First-principles data

hybrid DFT (HSE06) run on SrLaCuSe₃ (space group Pnma, no. 62) finished: calculated band gap = 2.09 eV